DFT results

amorphous InGaZnO4 of low density (4.75 g/cm³), In atom (bonded to 5 O; 3.89 Å from the defect) at an O vacancy (charge 0; the missing O was bonded to 2 In and 1 Ga; nearest metals In at 1.7 Å, Ga at 1.7 Å, In at 1.8 Å, Zn at 3.4 Å and In at 3.8 Å) / HSE06 on r2SCAN geometries (remark: such values missed their lab check, which had only other elements; a learned potential made the glass) / ¹¹⁵In nuclear quadrupole coupling constant (C_Q): -148 MHz